First-principles data

| crystal | space group | theory | maximum spin moment within an atomic sphere [Bohr magnetons] | average spin splitting in the highest 1 eV of occupied states [eV] | avg. spin splitting (CBM to CBM + 1 eV) [eV] | energy change from the most favourable altermagnetic order to the most favourable competing order [meV per magnetic atom] |
|---|---|---|---|---|---|---|
| Sr3CuIrO6 | C2/c | r²SCAN | 0.59 | 0.024 | 0.016 | -0.1 |
| CrPuO3 | Pnma | r2SCAN+U | 4.43 | 0.004 | 0.008 | 0.6 |